Simulation summary

F adsorbed on free-standing monolayer 1T-HfS2 by dielectric-dependent range-separated hybrid r2SCAN (remark: depends on the cell's size; the same atoms are lower as another defect; one charge is never the lowest in HSE06 (negative U); such values missed their lab check) => charge-state transition level (+1/0) referenced to the VBM 0.88 eV, charge-state transition level (+1/0) under the CBM 2.18 eV, charge-state transition energy E(+1/0) on the absolute vacuum scale -6.62 eV